Calculations on PtCdAl₂ (space group P3̄m1) (on the lattice of PtZnAl2) with DFT (PBE) yield an electronic density of states near the Fermi level (within about 0.2 eV) of 0.457 states/eV per atom and a mean Fermi velocity ⟨v_F⟩ of 7.923 10⁵ m/s.

Calculations on MnFeNi2 (space group P4/mmm) with SCAN yield an electronic density of states near the Fermi level (within about 0.2 eV) of 0.666 states/eV per atom, a mean Fermi velocity ⟨v_F⟩ of 4.334 10⁵ m/s, a spin polarization near the Fermi level of -55.01 % and a largest atomic spin magnetic moment of 3.667 μ_B.

Calculations on silicon carbide (SiC) (space group P6̄m2) with DFT (PBEsol) yield an electronic density of states near the Fermi level (within about 0.2 eV) of 0.284 states/eV per atom, a mean Fermi velocity ⟨v_F⟩ of 10.82 10⁵ m/s and a ΔE (vs. Imm2 phase) of 575.8 meV atom⁻¹.

Calculations on AuInSe₂ (space group P3m1) with AM05 yield an electronic density of states near the Fermi level (within about 0.2 eV) of 0.174 states/eV per atom.

Calculations on fluorite-type Al₂Cu (space group Fm3̄m) (at 20 GPa) with DFT (PBEsol) yield an electronic density of states near the Fermi level (within about 0.2 eV) of 0.260 states/eV per atom and a mean Fermi velocity ⟨v_F⟩ of 11.62 10⁵ m/s.

Calculations on titanium (Ti) (space group Im3̄m) (at 6 GPa) with DFT (PBEsol) yield an electronic density of states near the Fermi level (within about 0.2 eV) of 2.013 states/eV per atom and a mean Fermi velocity ⟨v_F⟩ of 3.273 10⁵ m/s.

With DFT (PBE), we obtain for HfTiC₂ (space group R3̄m) (-2.25% biaxial strain in the (0001) plane) an electronic density of states near the Fermi level (within about 0.2 eV) of 0.148 states/eV per atom, a strain energy of 20.17 meV atom⁻¹ and an average of the two in-plane principal stresses (tension taken as positive) of -12.66 GPa.

With DFT (PBE), we obtain for Fe₃AuZn₂ (space group P3̄m1) an electronic density of states near the Fermi level (within about 0.2 eV) of 0.643 states/eV per atom, a spin polarization near the Fermi level of -45.51 % and a largest atomic spin magnetic moment of 2.475 μ_B.

Calculations on C54 titanium disilicide (+3.6% biaxial strain in the (001) plane) with DFT (PBEsol) yield an electronic density of states near the Fermi level (within about 0.2 eV) of 0.358 states/eV per atom, a strain energy of 34.84 meV atom⁻¹ and an average of the two in-plane principal stresses (tension taken as positive) of 10.45 GPa.

With rev-vdW-DF2, we obtain for CrZn₃Tl₂Se₄ (space group P4̄m2) an electronic density of states near the Fermi level (within about 0.2 eV) of 0.430 states/eV per atom, a spin polarization near the Fermi level of -8.12 % and a largest atomic spin magnetic moment of 3.619 μ_B.

Calculations on Li₄BiH₄ (space group I4/m) with rSCAN yield an electronic density of states near the Fermi level (within about 0.2 eV) of 0.195 states/eV per atom.

Calculations on Pt₅InP (space group P4/mmm) with r2SCAN meta-GGA yield an electronic density of states near the Fermi level (within about 0.2 eV) of 0.179 states/eV per atom.

With DFT (PBEsol), we obtain for ErZnPb (space group F4̄3m) (remark: not the ground state) an electronic density of states near the Fermi level (within about 0.2 eV) of 2.340 states/eV per atom, a mean Fermi velocity ⟨v_F⟩ of 0.804 10⁵ m/s, a spin polarization near the Fermi level of -89.37 % and a largest atomic spin magnetic moment of 2.344 μ_B.

With DFT-LDA, we obtain for ZrTiSi₄ (space group Amm2) (-1.2% biaxial strain in the (001) plane) an electronic density of states near the Fermi level (within about 0.2 eV) of 0.224 states/eV per atom.

Calculations on La₂AlInGeSi (space group Imm2) (+1.5% uniaxial strain along [100]) with DFT-LDA yield an electronic density of states near the Fermi level (within about 0.2 eV) of 0.225 states/eV per atom.

With PW91, we obtain for an atomically thin sheet of V₂Te₃S an electronic density of states near the Fermi level (within about 0.2 eV) of 0.427 states/eV per atom, a spin polarization near the Fermi level of -19.59 % and a largest atomic spin magnetic moment of 0.827 μ_B.

With DFT-LDA, we obtain for TaHf₄C₂N₃ (space group R3̄m) an electronic density of states near the Fermi level (within about 0.2 eV) of 0.284 states/eV per atom.

With WC, we obtain for a sheet of GaSb (remark: doubtful) an electronic density of states near the Fermi level (within about 0.2 eV) of 0.224 states/eV per atom.

With DFT-LDA, we obtain for NaSrHg₂ (space group Fm3̄m) an electronic density of states near the Fermi level (within about 0.2 eV) of 0.762 states/eV per atom and a mean Fermi velocity ⟨v_F⟩ of 5.767 10⁵ m/s.

With DFT-LDA, we obtain for ZrPtNi₂Si₄ (space group Pm) an electronic density of states near the Fermi level (within about 0.2 eV) of 0.401 states/eV per atom.

Calculations on Cr₃GaO (space group Pm3̄m) with vdW-DF-cx yield an electronic density of states near the Fermi level (within about 0.2 eV) of 0.934 states/eV per atom.

When Cr2Te3 (P-31c) is measured, the ordered moment is 2.1 μB (for Cr, neutron diffraction). With WC, we obtain for chromium(III) telluride (Cr₂Te₃) (space group R3̄) an electronic density of states near the Fermi level (within about 0.2 eV) of 0.286 states/eV per atom, a spin polarization near the Fermi level of 49.41 % and a largest atomic spin magnetic moment of 2.667 μ_B.

Calculations on Ga₃Ge₂ (space group P4/mbm) (on the lattice of Hf3Ge2) with optB88-vdW (remark: doubtful) yield an electronic density of states near the Fermi level (within about 0.2 eV) of 0.473 states/eV per atom.

With WC, we obtain for MgHg₂PbO₄ (space group Pmmm) (at 3 GPa) (remark: doubtful) an electronic density of states near the Fermi level (within about 0.2 eV) of 0.116 states/eV per atom.